monoclinic Ag3SbTe4 (#12)
functional: r2SCAN+rVV10
heat of formation: -0.1 eV/atom

monoclinic CrPTe3 (#12)
functional: r2SCAN+rVV10
density: 5.65 g/cm3
E_hull (compound itself excluded from the hull): 84 meV per atom
cohesive energy of the solid: 3.13 eV/atom